Simulation summary

With r2SCAN+rVV10, we obtain for Nb4CrMoB4 (P4/m, No. 83) a V/N of 12 Å3/atom.